Crystal & Case & Method & Remark & ²⁹Si isotropic hf coupling (A$_{xx}$ + A$_{yy}$ + A$_{zz}$)/3 [MHz] & b(²⁹Si) (A∥ = a + 2b) [MHz] \\
\hline
Si & complex of a C interstitial and a substitutional Sn dopant, charge -1, spin 1/2, about Cs symmetry, nucleus: Si with 4 Si at 2.33 to 2.36 Å, 3.72 Å from the atom with the most spin, mean of 2 alike & DD-PBE0 on HSE06 geometries & probably depends on the cell's size; the isotropic part lacks core polarization & -17.5 & -2.47 \\